PET-OMat-S (machine-learned potential) predicts that In$_{2}$Ga$_{2}$AsSb$_{3}$ [Pmm2] (remark: without LO-TO splitting) has a highest-frequency Γ mode without LO–TO splitting of 210 cm⁻¹.
vdW-DF-cx predicts that Cd$_{2}$Hg$_{2}$ZnS$_{5}$ [I$\bar{4}$m2] has an effective mass of electrons of 0.07 m0.
AM05 predicts that Sn$_{4}$BN$_{3}$ [Pm$\bar{3}$m] has a lowest q = 0 optical phonon frequency ν$_{opt}$ (minus sign if imaginary) of 66.27 cm⁻¹.
MACE-MPA-0 (machine-learned potential) gives Nb2Mn3Si [R-3m] a lowest q = 0 optical phonon frequency ν$_{opt}$ (minus sign if imaginary) of 97.63 cm⁻¹.
LDA gives MgPtPd$_{2}$ [P4/mmm] an atomic volume of 15 Å3/atom.
HSE06 predicts that NbZn [P2$_{1}$/m] (at the lattice parameters of MoZn) has a calculated E$_{g}$ of 0.0 eV.
LDA gives Hf2TaVS4Se4 [C2/m] an electronic density of states near the Fermi level (within about 0.4 eV) of 0.439 states/eV per atom, a degree of spin polarisation around E$_{F}$ of 46.79 % and a maximum local spin moment of 1.443 μ_B.
rVV10 predicts that BiGaO$_{3}$ [R$\bar{3}$] (remark: doubtful: it relaxed to a cell whose proportions differ from the given one's by over 8%) has a bulk modulus of 58 GPa.
PBEsol gives Cd3HgS2Te2 [R3m] (remark: without LO-TO splitting) a highest-frequency Γ mode without LO–TO splitting of 273 cm⁻¹.
optB88-vdW gives In2TiF6 [C2/m] (remark: doubtful: it relaxed to a cell whose proportions differ from the given one's by over 8%) a formation enthalpy of -3.0 eV/atom.
HSE06 predicts that Zr$_{2}$AgAl$_{3}$ [R$\bar{3}$m] (remark: without LO-TO splitting) has a highest-frequency Γ mode without LO–TO splitting of 455 cm⁻¹.
r2SCAN gives YPdAg4 [F-43m] a formation enthalpy of -0.2 eV/atom.
r2SCAN+D3(BJ) predicts that Al$_{4}$Ga$_{2}$N$_{3}$P$_{3}$ [Cm] has a nearest-neighbor distance averaged over Al atoms of 1.953 Å and a nearest-neighbor distance averaged over Ga atoms of 2.044 Å.
SevenNet-0 (machine-learned potential) gives Tl$_{2}$SiSe$_{3}$ [P$\bar{1}$] (-2.4% (001) biaxial strain) (remark: without LO-TO splitting) a highest-frequency Γ mode without LO–TO splitting of 393 cm⁻¹.
PBEsol gives TaAgCo2 [P4/mmm] (remark: doubtful) a mean Fermi velocity ⟨v$_{F}$⟩ of 2.234 10⁵ m/s.
PBEsol predicts that Sc$_{3}$ZnAl$_{2}$ [P4/mmm] has an atomic volume of 19 Å3/atom.